RbBa2MnCl8 (P-1) by r2SCAN+U+rVV10 → me* 11.00 m₀
V2WO8 (Cm) by DFT (r2SCAN) → me* 1.40 m₀
C7H5Cl3O (P21/c, no. 14) by r2SCAN+rVV10 → me* 6.80 m₀
Sr2EuTaO6 (R-3, no. 148) by DFT (r2SCAN) → me* 7.70 m₀
K2UBr5 (Pnma, no. 62) by r2SCAN+U → me* 7.60 m₀
strontium selenate (SrSeO4) (Cmce, no. 64) by DFT (r2SCAN) → me* 0.57 m₀
LiAgTcCl6 (P-31c) by DFT (r2SCAN) → me* 8.00 m₀
C4H4N8 (P21/c, no. 14) by r2SCAN+rVV10 → me* 5.90 m₀